Relaxed structures from a DFT study of Mo on Al's site at the 1/2⟨110⟩ 60° dislocation in Al (Fm-3m)

They can include metastable forms and reference structures, such as a clean host or a free molecule. Learned potentials proposed many of the starting structures, and made any amorphous part.

The defect in the dipole's cell (Al629Mo), relaxed in PBEsol with the first 423 atoms held:
630
Lattice="43.3893 0 -0.7098 1.2841 27.7781 0.7352 0 0 8.5178" pbc="T T T"
Al 20.826 1.059 -0.305
Al 42.283 10.453 -0.291
Al 39.009 12.646 -0.262
Al 27.617 3.15 -0.191
Al 22.583 3.271 -0.233
Al 24.313 5.518 -0.17
Al 40.767 8.048 -0.192
Al 37.442 10.248 -0.186
Al 36.067 0.99 -0.058
Al 32.639 3.179 -0.118
Al 37.671 3.33 -0.068
Al 29.294 5.449 -0.14
Al 34.268 5.519 -0.109
Al 39.254 5.678 -0.104
Al 26.018 7.792 -0.125
Al 30.944 7.769 -0.119
Al 21.109 7.94 -0.125
Al 35.867 7.873 -0.133
Al 41.154 1.187 -0.003
Al 42.734 3.523 -0.03
Al 2.209 8.272 0.344
Al 3.698 10.674 0.251
Al 0.896 5.864 0.652
Al 2.873 1.386 0.794
Al 4.491 3.717 0.83
Al 44.328 24.488 0.819
Al 40.845 26.63 0.753
Al 41.233 19.77 0.943
Al 42.745 22.14 0.854
Al 8.019 1.49 0.991
Al 42.991 15.171 1.014
Al 18.273 1.177 1.109
Al 13.153 1.408 1.09
Al 9.747 3.768 1.118
Al 6.125 5.994 1.135
Al 41.42 12.756 1.096
Al 25.104 3.194 1.203
Al 20.053 3.373 1.179
Al 14.944 3.61 1.175
Al 21.814 5.596 1.242
Al 43.195 8.152 1.166
Al 39.868 10.345 1.187
Al 30.129 3.143 1.265
Al 35.153 3.246 1.332
Al 26.805 5.466 1.262
Al 31.78 5.468 1.298
Al 36.758 5.592 1.316
Al 16.768 5.804 1.251
Al 41.759 5.77 1.322
Al 11.492 6.012 1.274
Al 28.48 7.762 1.299
Al 33.406 7.808 1.298
Al 23.559 7.853 1.292
Al 18.676 8.045 1.302
Al 38.322 7.954 1.264
Al 13.914 8.303 1.338
Al 38.609 1.086 1.392
Al 40.196 3.424 1.367
Al 9.278 8.399 1.398
Al 20.391 10.314 1.353
Al 15.6 10.571 1.396
Al 17.28 12.84 1.433
Al 10.841 10.766 1.463
Al 12.485 13.056 1.479
Al 14.131 15.335 1.505
Al 9.285 15.421 1.545
Al 15.8 17.611 1.541
Al 2.543 26.828 1.519
Al 4.59 8.361 1.597
Al 6.091 10.733 1.584
Al 7.673 13.087 1.55
Al 4.438 15.35 1.617
Al 1.169 17.57 1.647
Al 6.042 17.709 1.586
Al 10.927 17.733 1.557
Al 2.744 19.945 1.594
Al 17.502 19.881 1.586
Al 12.593 20.028 1.586
Al 7.667 20.05 1.58
Al 4.342 22.299 1.57
Al 14.298 22.302 1.631
Al 9.317 22.37 1.6
Al 5.97 24.639 1.578
Al 7.621 26.969 1.622
Al 2.851 12.971 1.67
Al 16.026 24.549 1.694
Al 10.992 24.67 1.651
Al 12.698 26.944 1.728
Al 1.298 10.569 1.763
Al 17.784 26.762 1.766
Al 1.9 3.621 2.147
Al 38.295 26.529 2.14
Al 0.314 1.288 2.159
Al 3.465 5.945 2.217
Al 41.802 24.394 2.223
Al 43.389 26.731 2.198
Al 5.437 1.463 2.298
Al 43.678 19.864 2.326
Al 7.12 3.751 2.441
Al 43.83 12.869 2.449
Al 42.132 17.473 2.403
Al 20.826 1.059 2.534
Al 15.714 1.298 2.523
Al 10.59 1.477 2.476
Al 42.283 10.453 2.548
Al 40.58 15.061 2.495
Al 27.617 3.15 2.649
Al 22.583 3.271 2.606
Al 17.508 3.488 2.596
Al 12.357 3.721 2.583
Al 40.767 8.048 2.648
Al 39.009 12.646 2.577
Al 32.639 3.179 2.722
Al 29.294 5.449 2.7
Al 24.312 5.518 2.669
Al 34.268 5.519 2.73
Al 19.304 5.694 2.663
Al 39.254 5.678 2.736
Al 14.176 5.92 2.684
Al 8.78 6.023 2.666
Al 26.018 7.792 2.714
Al 30.943 7.769 2.72
Al 21.109 7.94 2.714
Al 35.867 7.873 2.706
Al 16.274 8.166 2.736
Al 37.442 10.248 2.653
Al 36.067 0.99 2.781
Al 41.154 1.187 2.837
Al 37.671 3.33 2.771
Al 42.734 3.523 2.809
Al 11.592 8.408 2.785
Al 17.988 10.436 2.791
Al 13.221 10.698 2.846
Al 19.672 12.708 2.832
Al 6.946 8.365 2.88
Al 8.466 10.761 2.934
Al 14.886 12.964 2.875
Al 10.078 13.096 2.929
Al 16.541 15.235 2.907
Al 11.711 15.399 2.942
Al 5.264 13.044 3.023
Al 6.861 15.402 2.995
Al 3.602 17.651 3.031
Al 8.484 17.739 2.988
Al 13.367 17.689 2.969
Al 5.204 20.01 3.003
Al 15.051 19.967 3.008
Al 10.131 20.057 3.002
Al 1.852 22.226 2.984
Al 6.83 22.35 3.002
Al 11.806 22.353 3.037
Al 3.457 24.572 2.968
Al 8.481 24.676 3.034
Al 5.082 26.911 2.983
Al 3.698 10.674 3.091
Al 2.017 15.271 3.087
Al 16.796 22.224 3.058
Al 18.557 24.448 3.121
Al 13.506 24.626 3.097
Al 10.161 26.978 3.105
Al 2.209 8.272 3.184
Al 20.337 26.644 3.191
Al 15.237 26.868 3.173
Al 0.896 5.864 3.491
Al 2.873 1.386 3.633
Al 40.845 26.63 3.592
Al 4.491 3.717 3.669
Al 42.745 22.14 3.694
Al 44.328 24.488 3.658
Al 8.019 1.49 3.83
Al 41.233 19.77 3.782
Al 18.273 1.177 3.948
Al 13.153 1.408 3.929
Al 41.42 12.756 3.935
Al 42.991 15.171 3.853
Al 25.104 3.194 4.042
Al 20.053 3.373 4.018
Al 14.944 3.61 4.014
Al 9.747 3.768 3.958
Al 6.125 5.994 3.974
Al 43.195 8.152 4.005
Al 39.868 10.345 4.027
Al 30.129 3.143 4.105
Al 26.805 5.466 4.102
Al 31.78 5.468 4.137
Al 21.814 5.596 4.082
Al 16.768 5.804 4.09
Al 11.492 6.012 4.114
Al 28.48 7.762 4.138
Al 33.406 7.808 4.137
Al 23.559 7.853 4.131
Al 18.676 8.045 4.142
Al 38.322 7.954 4.104
Al 38.609 1.086 4.231
Al 35.153 3.246 4.171
Al 40.196 3.424 4.206
Al 36.758 5.592 4.155
Al 41.759 5.77 4.161
Al 13.914 8.303 4.177
Al 9.278 8.399 4.238
Al 20.391 10.314 4.192
Al 15.6 10.571 4.235
Al 10.841 10.766 4.302
Al 17.28 12.84 4.272
Al 12.485 13.056 4.318
Al 14.131 15.335 4.344
Al 4.59 8.361 4.436
Al 6.091 10.733 4.423
Al 7.673 13.087 4.389
Al 9.285 15.421 4.384
Al 15.8 17.611 4.38
Al 6.042 17.709 4.425
Al 10.927 17.733 4.397
Al 2.744 19.945 4.433
Al 17.502 19.881 4.426
Al 12.593 20.028 4.425
Al 7.667 20.05 4.419
Al 4.342 22.299 4.409
Al 9.317 22.37 4.44
Al 5.97 24.639 4.417
Al 2.543 26.828 4.358
Al 2.851 12.971 4.509
Al 4.438 15.35 4.456
Al 1.169 17.57 4.487
Al 14.298 22.302 4.47
Al 16.026 24.549 4.533
Al 10.992 24.67 4.49
Al 7.621 26.969 4.461
Al 1.298 10.569 4.602
Al 17.784 26.762 4.605
Al 12.698 26.944 4.567
Al 0.314 1.288 4.998
Al 1.9 3.621 4.986
Al 38.295 26.529 4.98
Al 43.389 26.731 5.037
Al 5.437 1.463 5.137
Al 3.465 5.945 5.056
Al 41.802 24.394 5.062
Al 42.132 17.473 5.243
Al 43.678 19.864 5.165
Al 10.59 1.477 5.316
Al 7.12 3.751 5.281
Al 43.83 12.869 5.289
Al 40.58 15.061 5.334
Al 20.826 1.059 5.374
Al 15.714 1.298 5.362
Al 22.583 3.271 5.445
Al 17.508 3.488 5.436
Al 12.357 3.721 5.422
Al 42.283 10.453 5.387
Al 39.009 12.646 5.417
Al 27.617 3.15 5.488
Al 29.294 5.449 5.539
Al 24.312 5.518 5.508
Al 19.304 5.694 5.502
Al 14.176 5.92 5.523
Al 8.78 6.023 5.506
Al 35.867 7.873 5.545
Al 40.767 8.048 5.487
Al 37.442 10.248 5.493
Al 36.067 0.99 5.62
Al 32.639 3.179 5.561
Al 37.671 3.33 5.61
Al 42.734 3.523 5.648
Al 34.268 5.519 5.57
Al 39.254 5.678 5.575
Al 26.018 7.792 5.553
Al 30.944 7.769 5.56
Al 21.109 7.94 5.553
Al 16.274 8.166 5.576
Al 11.592 8.408 5.624
Al 17.988 10.436 5.63
Al 41.154 1.187 5.676
Al 6.946 8.365 5.72
Al 13.221 10.698 5.685
Al 19.672 12.708 5.671
Al 14.886 12.964 5.714
Al 16.541 15.235 5.746
Al 8.466 10.761 5.773
Al 10.078 13.096 5.768
Al 6.861 15.402 5.835
Al 11.711 15.399 5.781
Al 8.484 17.739 5.827
Al 13.367 17.689 5.809
Al 5.204 20.01 5.842
Al 15.051 19.967 5.847
Al 10.131 20.057 5.841
Al 1.852 22.226 5.823
Al 6.83 22.35 5.841
Al 3.457 24.572 5.807
Al 5.082 26.911 5.823
Al 3.698 10.674 5.93
Al 5.264 13.044 5.863
Al 2.017 15.271 5.926
Al 3.602 17.651 5.871
Al 16.796 22.224 5.897
Al 11.806 22.353 5.877
Al 13.506 24.626 5.936
Al 8.481 24.676 5.873
Al 10.161 26.978 5.945
Al 2.209 8.272 6.023
Al 18.557 24.448 5.96
Al 20.337 26.644 6.031
Al 15.237 26.868 6.012
Al 0.896 5.864 6.33
Al 40.845 26.63 6.432
Al 2.873 1.386 6.472
Al 4.491 3.717 6.508
Al 42.745 22.14 6.533
Al 44.328 24.488 6.497
Al 41.233 19.77 6.622
Al 8.019 1.49 6.669
Al 42.991 15.171 6.692
Al 18.273 1.177 6.787
Al 13.153 1.408 6.769
Al 9.747 3.768 6.797
Al 6.125 5.994 6.814
Al 43.195 8.152 6.845
Al 41.42 12.756 6.775
Al 30.129 3.143 6.944
Al 25.104 3.194 6.882
Al 20.053 3.373 6.858
Al 14.944 3.61 6.853
Al 26.805 5.466 6.941
Al 21.814 5.596 6.921
Al 16.768 5.804 6.929
Al 38.322 7.954 6.943
Al 39.868 10.345 6.866
Al 35.153 3.246 7.01
Al 40.196 3.424 7.046
Al 31.78 5.468 6.976
Al 36.758 5.592 6.995
Al 41.759 5.77 7
Al 11.493 6.012 6.953
Al 28.48 7.762 6.977
Al 33.406 7.808 6.976
Al 23.559 7.853 6.971
Al 18.676 8.045 6.981
Al 13.914 8.303 7.016
Al 20.391 10.314 7.032
Al 38.609 1.086 7.071
Al 9.278 8.399 7.077
Al 15.6 10.571 7.074
Al 10.841 10.766 7.142
Al 17.28 12.84 7.112
Al 7.673 13.087 7.228
Al 12.485 13.056 7.157
Al 14.131 15.335 7.183
Al 9.285 15.421 7.223
Al 15.8 17.611 7.219
Al 10.927 17.733 7.236
Al 4.342 22.299 7.248
Al 2.543 26.828 7.197
Al 4.59 8.361 7.275
Al 6.091 10.733 7.262
Al 2.851 12.971 7.348
Al 4.438 15.35 7.295
Al 1.169 17.57 7.326
Al 6.042 17.709 7.265
Al 2.744 19.945 7.273
Al 17.502 19.881 7.265
Al 12.593 20.028 7.264
Al 7.667 20.05 7.258
Al 14.298 22.302 7.31
Al 9.317 22.37 7.279
Al 5.97 24.639 7.256
Al 10.992 24.67 7.33
Al 7.621 26.969 7.301
Al 1.298 10.569 7.442
Al 16.026 24.549 7.372
Al 17.784 26.762 7.445
Al 12.698 26.944 7.406
Al 0.314 1.288 7.838
Al 1.9 3.621 7.826
Al 38.295 26.529 7.819
Al 3.465 5.945 7.895
Al 41.802 24.394 7.901
Al 43.389 26.731 7.876
Al 5.437 1.463 7.977
Al 43.678 19.864 8.005
Al 7.12 3.751 8.12
Al 43.83 12.869 8.128
Al 42.132 17.473 8.082
Al 15.714 1.298 8.202
Al 10.59 1.477 8.155
Al 40.58 15.061 8.174
Al 17.508 3.488 8.275
Al 12.357 3.721 8.262
Al 19.304 5.694 8.341
Al 8.78 6.023 8.345
Al 14.176 5.92 8.362
Al 16.274 8.166 8.415
Al 11.592 8.408 8.464
Al 17.988 10.436 8.47
Al 13.221 10.698 8.524
Al 19.672 12.708 8.511
Al 6.946 8.365 8.559
Al 8.466 10.761 8.613
Al 14.886 12.964 8.553
Al 10.078 13.096 8.607
Al 16.541 15.235 8.586
Al 11.711 15.399 8.621
Al 13.367 17.689 8.648
Al 3.457 24.572 8.647
Al 5.264 13.044 8.702
Al 6.861 15.402 8.674
Al 3.602 17.651 8.71
Al 8.484 17.739 8.667
Al 5.204 20.01 8.681
Al 15.051 19.967 8.687
Al 10.131 20.057 8.68
Al 1.852 22.226 8.663
Al 16.796 22.224 8.737
Al 6.83 22.35 8.681
Al 11.806 22.353 8.716
Al 8.481 24.676 8.713
Al 5.082 26.911 8.662
Al 2.017 15.271 8.766
Al 18.557 24.448 8.8
Al 13.506 24.626 8.776
Al 10.161 26.978 8.784
Al 20.337 26.644 8.87
Al 15.237 26.868 8.852
Al 25.918 0.87 -0.269
Al 30.986 0.844 -0.158
Al 34.172 12.47 -0.153
Al 27.689 10.088 -0.097
Al 32.569 10.109 -0.124
Al 22.813 10.213 -0.079
Al 29.329 12.428 -0.081
Al 30.94 14.776 -0.084
Al 24.487 12.494 -0.041
Al 26.135 14.771 -0.014
Mo 29.314 19.461 0.062
Al 27.296 21.74 0.164
Al 32.587 21.846 0.311
Al 28.88 24.046 0.336
Al 23.676 24.204 0.283
Al 25.46 26.41 0.363
Al 30.595 26.309 0.46
Al 34.141 24.108 0.662
Al 35.743 26.436 0.677
Al 37.719 21.954 0.828
Al 39.264 24.296 0.784
Al 39.715 17.367 1.04
Al 23.377 0.951 1.125
Al 38.174 14.95 1.141
Al 36.389 19.554 1.109
Al 28.45 0.837 1.191
Al 36.593 12.546 1.214
Al 34.927 17.133 1.206
Al 33.521 0.904 1.321
Al 25.248 10.137 1.331
Al 30.126 10.082 1.31
Al 35.008 10.168 1.27
Al 31.745 12.425 1.304
Al 33.359 14.769 1.277
Al 30.139 17.136 1.347
Al 26.912 12.428 1.358
Al 22.072 12.591 1.395
Al 28.542 14.775 1.37
Al 23.726 14.863 1.426
Al 31.654 19.465 1.363
Al 18.938 15.113 1.469
Al 25.405 17.128 1.46
Al 20.63 17.387 1.509
Al 27.042 19.389 1.503
Al 22.352 19.661 1.564
Al 29.843 21.737 1.575
Al 24.432 21.897 1.609
Al 19.305 22.126 1.638
Al 26.257 24.089 1.703
Al 21.098 24.338 1.7
Al 31.478 24.041 1.824
Al 28.022 26.331 1.817
Al 22.893 26.524 1.771
Al 33.164 26.346 2.014
Al 35.148 21.863 2.146
Al 36.702 24.195 2.167
Al 40.246 22.049 2.273
Al 38.803 19.667 2.42
Al 37.31 17.253 2.54
Al 25.916 0.873 2.571
Al 35.764 14.845 2.631
Al 30.985 0.843 2.683
Al 27.685 10.087 2.745
Al 32.567 10.115 2.715
Al 34.167 12.472 2.688
Al 30.938 14.745 2.745
Al 32.496 17.099 2.709
Al 33.994 19.448 2.68
Al 22.812 10.21 2.761
Al 29.328 12.402 2.752
Al 24.483 12.485 2.795
Al 26.123 14.754 2.825
Al 29.334 19.377 2.828
Al 21.332 14.985 2.869
Al 27.755 17.019 2.865
Al 23.015 17.261 2.906
Al 18.222 17.508 2.947
Al 24.72 19.531 2.966
Al 19.937 19.778 2.997
Al 27.025 21.799 3.013
Al 21.837 22.021 3.043
Al 32.44 21.794 3.123
Al 23.661 24.215 3.12
Al 28.84 24.016 3.167
Al 25.459 26.411 3.199
Al 30.581 26.316 3.297
Al 34.105 24.077 3.498
Al 35.727 26.425 3.519
Al 39.265 24.298 3.622
Al 37.723 21.954 3.663
Al 39.719 17.365 3.881
Al 36.388 19.55 3.943
Al 28.451 0.837 4.032
Al 23.378 0.949 3.966
Al 38.171 14.95 3.979
Al 34.898 17.145 4.041
Al 35.008 10.168 4.109
Al 31.746 12.431 4.146
Al 36.593 12.547 4.052
Al 33.344 14.787 4.115
Al 33.522 0.902 4.162
Al 25.246 10.132 4.172
Al 30.127 10.088 4.154
Al 26.906 12.42 4.199
Al 22.072 12.589 4.234
Al 28.54 14.709 4.219
Al 30.121 17.087 4.224
Al 23.724 14.861 4.27
Al 18.942 15.112 4.309
Al 25.38 17.12 4.3
Al 27.076 19.391 4.336
Al 31.618 19.452 4.267
Al 20.626 17.386 4.351
Al 22.345 19.659 4.402
Al 29.758 21.729 4.415
Al 24.401 21.904 4.449
Al 19.303 22.126 4.477
Al 26.246 24.105 4.548
Al 21.102 24.334 4.541
Al 22.898 26.523 4.612
Al 31.448 24.033 4.656
Al 28.023 26.333 4.658
Al 33.155 26.33 4.851
Al 35.164 21.863 4.986
Al 36.711 24.197 5.006
Al 40.243 22.046 5.111
Al 38.802 19.663 5.258
Al 25.915 0.873 5.412
Al 37.309 17.252 5.371
Al 30.984 0.839 5.52
Al 34.169 12.47 5.521
Al 35.759 14.847 5.469
Al 34.001 19.448 5.513
Al 27.686 10.085 5.584
Al 32.566 10.113 5.556
Al 22.812 10.212 5.6
Al 29.328 12.397 5.603
Al 24.483 12.488 5.639
Al 30.942 14.741 5.596
Al 32.484 17.108 5.577
Al 26.124 14.755 5.667
Al 21.333 14.985 5.711
Al 27.76 17.028 5.668
Al 23.017 17.261 5.749
Al 18.221 17.508 5.789
Al 29.316 19.425 5.802
Al 24.724 19.532 5.794
Al 19.937 19.777 5.838
Al 27.028 21.795 5.825
Al 21.838 22.022 5.891
Al 32.461 21.801 5.952
Al 28.84 23.996 6.011
Al 23.663 24.212 5.964
Al 30.575 26.299 6.14
Al 25.461 26.403 6.051
Al 34.106 24.067 6.341
Al 35.73 26.425 6.354
Al 37.728 21.953 6.498
Al 39.269 24.296 6.463
Al 39.715 17.367 6.718
Al 23.376 0.951 6.805
Al 38.173 14.951 6.818
Al 36.394 19.548 6.778
Al 28.448 0.829 6.872
Al 35.008 10.167 6.948
Al 36.593 12.545 6.892
Al 34.918 17.138 6.873
Al 33.521 0.9 6.999
Al 25.25 10.137 7.01
Al 30.127 10.08 6.995
Al 26.913 12.426 7.042
Al 31.747 12.421 6.99
Al 33.356 14.768 6.954
Al 22.073 12.59 7.073
Al 28.544 14.769 7.063
Al 23.727 14.865 7.112
Al 18.939 15.112 7.148
Al 25.409 17.13 7.135
Al 30.131 17.148 7.103
Al 31.636 19.486 7.146
Al 20.629 17.388 7.191
Al 27.038 19.41 7.192
Al 22.354 19.66 7.239
Al 29.854 21.746 7.27
Al 24.44 21.896 7.295
Al 19.305 22.127 7.317
Al 26.272 24.061 7.402
Al 21.1 24.338 7.381
Al 31.468 24.02 7.51
Al 28.021 26.318 7.493
Al 22.895 26.522 7.453
Al 33.165 26.337 7.684
Al 35.211 21.868 7.821
Al 36.716 24.203 7.843
Al 40.243 22.049 7.953
Al 38.802 19.667 8.097
Al 37.311 17.251 8.214
Al 35.772 14.841 8.309
Al 32.556 17.061 8.388
Al 34.019 19.442 8.353
Al 21.332 14.988 8.549
Al 27.787 17.13 8.528
Al 23.028 17.259 8.585
Al 18.221 17.507 8.627
Al 24.707 19.527 8.643
Al 19.94 19.776 8.677
Al 21.832 22.022 8.727
